{"compound": "ordered CGe0.5Si2.5", "space_group": "Cmm2", "method": "PET-OMat-S (machine-learned potential)", "ΔE_f [eV/atom]": 0.29}
{"compound": "B3 beryllium sulphide", "system": "uniaxial [001] strain of -2%", "method": "PBE0@PBE", "calculated min. direct gap [eV]": 7.477}